Calculated properties

compound & space group & method & Se-site bond length averaged over the 3 nearest neighbours [Å] \\
\hline
W2MoReSe8 & Pm & PBE+D3(BJ) & 2.559 \\
AgSe & C2/c & DFT-LDA & 2.561 \\